When NbAlRu (Pmma) is calculated with r²SCAN, the density of states within about 0.4 eV of the Fermi energy is 0.636 states/eV per atom, the Hill shear modulus is 76.78 GPa, the Hill Young's modulus EH is 202.3 GPa, the Poisson's ratio (Voigt–Reuss–Hill average) is 0.317, the longitudinal acoustic velocity (polycrystalline average) is 6.026 km s⁻¹ and the polycrystalline shear wave velocity is 3.118 km s⁻¹. When PbSn4Te5 (I4/m) is calculated with r²SCAN, the atomic volume is 32.6 Å³/atom. We ran MACE-MPA-0 (machine-learned potential) on SnAu2InBi (P3m1) and found that its Hill shear modulus is 6.51 GPa, its Hill Young's modulus EH is 18.45 GPa, its elastic stiffness coefficient c11 is 71.28 GPa, its elastic stiffness coefficient c12 is 46.08 GPa, its elastic stiffness coefficient c13 is 27.67 GPa and its elastic stiffness coefficient c33 is 33.40 GPa. When CaSnCl6 (P312) is calculated with MACE-MPA-0 (machine-learned potential), the incompressibility is 18 GPa.